Simulation summary

A pair made of an Al atom occupying a Ge lattice site and a Si atom occupying a Ge lattice site (Al_Ge–Si_Ge) in hexagonal germanium(IV) oxide (charge +1, spin 1, about C1 symmetry, nucleus: Ge with 4 O at 1.71 to 1.86 Å, 1.86 Å from the atom with the most spin) was studied in PBEsol on HSE06 geometries, where its ⁷³Ge quadrupolar coupling constant equals -39.8 MHz and its N↑ − N↓ in the atom's Voronoi cell equals -0.009 electrons.

the step TaI* → Ta* + I* on the Si-terminated TaSi2(10-12) surface with a Si precoverage of 15.7 nm⁻² (1.53 nm² surface supercell) was studied in harmonic transition-state theory on rev-vdW-DF2 (remark: this method missed its lab check on clean surfaces' barriers; the surface itself rearranges; the layer rearranges into a lower form than its reference; an adsorbed state may be short-lived; counts from the reactant's rearranged layer; the top may be too high, as its layer is in a higher form than the reactant's; the layer is metastable), where its common logarithm of the rate constant of the back reaction in s⁻¹ per site, at 300 °C and unit coverages equals 9.6.

Within r2SCAN ΔSCF on r2SCAN+rVV10 geometries, a Si atom (in C6H15O3Si; bonded to 3 O, and to O of the surface) of reacted Si(OEt)4 (split into C6H15O3Si (on Hf and O) and C2H5O (on Hf)) on fluorinated monoclinic HfO2(001), with 7.6 bridging F per nm² (coverage 0.95 per nm²) (remark: not checked against measurements; one of several forms of this termination; the surface is metastable, as it has a lower form; other products may be lower) is found to have a core-level Si 2p3/2 binding-energy shift (relative to Si bonded to 4 O in gaseous Si(OEt)4) of 0.90 eV, an initial-state part of the Si 2p3/2 shift (relative to Si bonded to 4 O in gaseous Si(OEt)4) of 1.97 eV and a final-state (screening) part of the Si 2p3/2 shift (relative to Si bonded to 4 O in gaseous Si(OEt)4) of -1.07 eV.

Within r2SCAN, HfO2:La,Nb (6.25 and 6.25 cat%, respectively) in the monoclinic P21/c phase (-2% biaxial strain relative to the polar phase's (001) plane, lowest-energy orientation for this phase, one Hf28La2Nb2O64 SQS cell) (remark: not checked against measurements) is found to have an energy relative to the polar orthorhombic Pca2_1 film of -30.2 meV per formula unit.